{"compound": "Hf2Se3", "space_group": "C2/c", "system": "(010) surface, 5.6 Å film", "method": "r²SCAN", "mean distance to the nearest neighbour [Å]": 2.561, "distance between the film's outermost nuclei [Å]": 3.998, "shortest distance between two atoms [Å]": 2.431}
{"compound": "PbSnO3", "space_group": "R-3c", "system": "(11-20) surface, 8.7 Å film", "method": "PBEsol", "ionization energy [eV]": 5.67}
{"compound": "tetragonal LaRhSn3", "space_group": "I4mm", "method": "PET-MAD-S 1.6 (machine-learned potential)", "bulk modulus [GPa]": 72}
{"compound": "ZnGeAs2", "space_group": "P-4m2", "system": "Al substituting for Ge, 1 in 8", "method": "HSE06", "substitution energy [eV]": -0.46}